Simulation summary

- a-SiO2 surface at a coverage of 4.1 OH/nm², band of the N-C stretch of CH3 bonded to N (mixed with the N-C stretch of CH2 bonded to C and N; C-C stretch of CH3 bonded to C; the 2nd highest in wavenumber of 3 such; 2 modes per cell) at the reacting site after the step O-H* + Hf(NEtMe)4 → O-Hf(NEtMe)3* + HNEtMe, 1.5 nm² per periodic cell: rev-vdW-DF2 (remark: not checked against measurements; one small patch, and a learned potential made the glass; the product may have lower forms) IR intensity per cell from the dynamic dipole normal to the surface 34 km/mol